Calculated properties

La4AgPdNi6As8 in I-42m was studied in r2SCAN, where its energy of mixing from La2PdNi3As4 and La2AgNi3As4 in the P-4m2 structure equals 1.145 meV/atom. Within HSE06, a tantalum dopant on a titanium site in Mo₃Ti in #225 (1 in 8) is found to have a density of states within about 0.4 eV of the Fermi level of 0.661 states/eV per atom. Within PBEsol, CaMg2Al2N4 in Cm is found to have an onset of strong absorption (10 per μm) of 3.450 eV, a reflectance at 589 nm of 18.51 %, a refractive index at 589 nm of 2.510, an extinction coefficient at 589 nm of 0.000, a refractive index at 193 nm of 2.128 and an extinction coefficient at 193 nm of 1.247. Within PBEsol+DMFT, a neutral Ta interstitial in TaMoSSe3 in P3m1 (48-atom cell) is found to have a largest lasting moment of a d shell in the paramagnet of 0.439 μB and a largest instantaneous moment of a d shell of 1.824 μB. Within r2SCAN, a platinum dopant on a gold site in SnAuZr₄C₂ in #187 (1 in 4) is found to have a lattice constant a of 3.360 Å, a lattice constant c of 14.27 Å, a mean distance from the doped site to its 6 nearest neighbours of 2.886 Å and a change in volume per atom of -0.612 %. Within HISS, a tantalum dopant on a silver site in phi-In₂Ag (1 in 8) is found to have a density of states within about 0.4 eV of the Fermi level of 0.394 states/eV per atom. A zinc dopant on a gold site (site 1 of 3) in SnAuSb in #146 (1 in 12) was studied in PET-OMat-S (machine-learned potential), where its substitution energy equals 0.28 eV. A neutral titanium antisite on the nickel site (site 1 of 4) in Ni₄MoTi₃Si₄ in #6 (24-atom cell) was studied in OFR2, where its density of states within about 0.4 eV of the Fermi level equals 0.651 states/eV per atom. The (11-20) surface of TiIrGe in P-6m2 (10.6 Å film) was studied in r²SCAN+SOC (remark: doubtful: it includes the strain energy of another functional's geometry), where its surface energy equals 2.09 J/m2. Within r2SCAN, a neutral platinum vacancy (8-fold site) in AlPt₃Ca₂Ge₄ in #115 (30-atom cell) is found to have a mean outward shift of the defect site's first shell of neighbours of 0.024 Å and a largest shift of a host atom of 0.133 Å. A neutral hafnium vacancy in Bi₂Ni₂HfMg in #43 (24-atom cell) was studied in r2SCAN, where its mean outward shift of the defect site's first shell of neighbours equals 0.138 Å and its largest shift of a host atom equals 0.152 Å. Co2WGe2 in Fmmm was studied in WC, where its volume equals 13.4 Å³/atom.